transition-state theory on rev-vdW-DF2//r2SCAN+rVV10 gives the reaction O-H* + O-Zr(NEt2)3* → (O)2Zr(NEt2)2* + HNEt2 (later ligand exchange; following O-H* + Zr(NEt2)4 → O-Zr(NEt2)3* + HNEt2; the grafted Zr is bonded to two O of the surface) on monoclinic ZrO2(-111) hydroxylated to 4.5 bridging OH/nm² (simulation cell of area 1.33 nm²) (remark: r2SCAN+rVV10 missed its lab check on barriers; the products lie above the transition state) a lg(k/s⁻¹) for passage through the transition state at 100 °C of 1.1, a lg(k/s⁻¹) for passage through the transition state at 200 °C of 3.6, a lg(k/s⁻¹) for passage through the transition state at 300 °C of 5.2 and a lg(k/s⁻¹) for passage through the transition state at 400 °C of 6.3.

r2SCAN on an unrelaxed geometry taken from a crystal gives gaseous Fe(C8H18N3)2(tmeda) (C8H18N3 has SMILES CC(C)(C)N=N[N-]C(C)(C)C) (from the crystal structure (C2/c, Z = 2, primitive cell)) a relative energy of the S = 1 state with respect to the S = 2 state of 78 kJ mol⁻¹ and a relative energy of the S = 0 state with respect to the S = 2 state of 132 kJ mol⁻¹.